With LDA, we obtain for WMoP2Cl2 in P-6m2 an electronic DOS in a window of about ±0.2 eV centered on the Fermi energy of 0.854 states/eV per atom.

With revTPSS, we obtain for AgGaOTe in R3m an electronic DOS in a window of about ±0.2 eV centered on the Fermi energy of 0.307 states/eV per atom.

With LDA, we obtain for HfTiSe4 in R-3m an electronic DOS in a window of about ±0.2 eV centered on the Fermi energy of 0.560 states/eV per atom.

With WC, we obtain for NbTaCN in R3m an electronic DOS in a window of about ±0.2 eV centered on the Fermi energy of 0.301 states/eV per atom and a ⟨v_F⟩ of 7.897 10⁵ m/s.

Calculations on Ti4CN3 in Cmmm (+1.6% biaxial strain in the (010) plane) with PBEsol yield an electronic DOS in a window of about ±0.2 eV centered on the Fermi energy of 0.368 states/eV per atom, an elastic strain energy of 9.728 meV per atom and a mean in-plane stress (negative in compression) of 10.06 GPa.

Calculations on SnAl in Pm-3m with PBE+D3(BJ) yield an electronic DOS in a window of about ±0.2 eV centered on the Fermi energy of 0.506 states/eV per atom.

Calculations on Ba2C in R-3m (on the lattice of Ba2N) with rSCAN (remark: doubtful) yield an electronic DOS in a window of about ±0.2 eV centered on the Fermi energy of 0.936 states/eV per atom.

With PBEsol, we obtain for FeMnB2 in P2_1/m (+0.5% biaxial strain in the (001) plane) an electronic DOS in a window of about ±0.2 eV centered on the Fermi energy of 0.519 states/eV per atom, a spin polarization near E_F of -54.20 %, a largest atomic spin magnetic moment of 1.671 μ_B, an elastic strain energy of 0.618 meV per atom and a mean in-plane stress (negative in compression) of 2.471 GPa.